Simulation summary

Crystal, System, Theory, Remark, "Dopant or impurity segregation energy, bulk Rh substitutional site as zero (negative if trapped) [eV]"
fcc Rh Σ9 (114)[1-10] symmetrical tilt grain boundary with Cl impurity, "most open Rh substitutional site, solute coverage 1/1.23 nm⁻²", DFT (r2SCAN), this method missed its lab check, -0.97